formula; space group; system; functional; remark; result
silicon (Si); -; C_i–C_i complex, charge -1, spin 1/2, about Cs symmetry, nucleus: Si with 4 Si at 2.31 to 2.36 Å, 3.35 Å from the atom with the most spin, mean of 2 alike; DD-PBE0 on HSE06 geometries; the isotropic part lacks core polarization; "²⁹Si isotropic hyperfine coupling constant -58.3 MHz; ²⁹Si anisotropic hyperfine parameter b (with A∥ = a + 2b) -4.68 MHz"
breakup of free PtO(OH)⁺ into the OH⁺ fragment ion and its neutral partner PtO; -; -; ωB97M-V//ωB97X-D3(BJ); "not checked against measurements; unsure, as CCSD(T) disagrees; the double hybrid and the other functionals disagree"; dissociation energy at 0 K 6.39 eV
CHCHO(a) → C2H2(a) + O(a) on the Ni(111) facet; -; -; r2SCAN+rVV10//rev-vdW-DF2; the same calculation in rev-vdW-DF2 missed its lab check; activation barrier relative to the adsorbed reactant 0.97 eV
bare Ru(0001); -; inhibitor layer of pivalic acid (bound by tBuCOOH → C5H9O2* + ½ H2), 1.57 nm² cell; RPBE//r2SCAN+rVV10; r2SCAN+rVV10 missed its lab check on layers' densities and losses; stepwise reaction energy per added molecule for a coverage increase from 3.8 to 4.4 molecules/nm² 3.75 eV
SiO2 on (001) silicon; -; Si dangling bond (backed by three Si, a model of the Pb1 centre) with added CH3 near the interface, 0.7 angstroms inside the silicon from interface 2; r²SCAN; "one site in one model; this method missed its lab check"; "C-H bond length, charge state 0 1.088 angstrom; harmonic C-H stretch wavenumber, charge state 0 3104 cm-1; anharmonic carbon-hydrogen stretching wavenumber, charge 0 2985 cm-1; harmonic C–²H stretching frequency, charge state 0 2279 cm-1; anharmonic stretch wavenumber of the C-D bond, charge 0 2215 cm-1"
gas-phase reaction Si(GeH3)(OMe)3 → Si(OMe)3 + GeH3; -; -; r2SCAN-D4//PBE0-D3(BJ); -; bond dissociation energy at 298 K (as an enthalpy) 298.8 kJ/mol
Ta4AlC3 MAX phase; -; r2SCAN-relaxed structure; r2SCAN + spin-orbit coupling + Boltzmann transport with a constant mean free path; not checked against measurements; "Δρ⊥/ρ0 (orbital, averaged over three axes, Bλ = 100 T·nm) 3.7 %; Δρ⊥/ρ0 (orbital, averaged over three axes, Bλ = 1000 T·nm) 98 %; orbital Δρ/ρ (B ∥ I, three-axis average, Bℓ = 100 T nm) 0.57 %; orbital Δρ/ρ (B ∥ I, three-axis average, Bℓ = 1000 T nm) 9.1 %"
amorphous SiO2 with 4.1 Si-CH3 per nm²; -; "C atom (in CH3; bonded to 3 H, and to Si of the surface) of reacted InMe3 (split into C2H6In (on O) and CH3 (on Si)), coverage 0.69 per nm²"; r2SCAN ΔSCF on r2SCAN+rVV10 geometries; "not checked against measurements; one small patch, and a learned potential made the glass; other products may be lower"; "ΔEB(C 1s) relative to gas-phase TMIn (C bound to 3 H and In) 0.38 eV; initial-state part of the C 1s shift (relative to C bonded to 3 H and In in gaseous InMe3) 0.51 eV; final-state (screening) part of the C 1s shift (relative to C bonded to 3 H and In in gaseous InMe3) -0.13 eV"
gas-phase dissociative ionization e⁻ + TaEtCl3 → TaCl3 + C2H5⁺ + 2 e⁻; -; -; B2GP-PLYP-D3(BJ)//ωB97X-D3(BJ); "not checked against measurements; a ground state's spin is unsure"; thermochemical threshold at 0 K 10.84 eV
borosilicate glass (Si30B8O72 model, Si:B = 15:4); -; reaction B-O + NH3 → B-NH2 + H-O of one molecule with one B-O bond, at a single typical bond 1.36 Å long, where the attacked boron has 3 B–O bonds and the leaving oxygen has 1 O–B and 1 O–Si bonds 143° apart; r2SCAN on r2SCAN+rVV10 geometries; "barely checked against measurements; the glass is a bond-switching model; probably about 0.2 eV too low, to judge by coupled cluster on molecules"; "transition-state energy relative to the gas-phase molecule and pristine glass 0.97 eV; transition-state energy above the molecule's lowest state beside the bond 1.56 eV"
splitting of adsorbed SiIN(CH3)2 into adsorbed SiN(CH3)2 and one iodine adatom on the silicon-terminated (210) face of TiSi (axis lengths b < c < a); -; -; rev-vdW-DF2; this method missed its lab check; activation barrier relative to the adsorbed reactant 0.03 eV
rutile SnO2; P42/mnm; Ga on Sn's site; DD-RSH-CAM; "the carriers may be the host's own; a charge may not be stable; the host's gap may be too wide; this method missed its lab check"; "(0/+) thermodynamic transition level above the valence band edge 1.28 eV; (0/+) thermodynamic transition level below the conduction band edge 2.86 eV"